Computed values

compound; theory; density of states within about 0.4 eV of the Fermi energy [states/eV per atom]
zincblende BiIn; r²SCAN-L; 0.114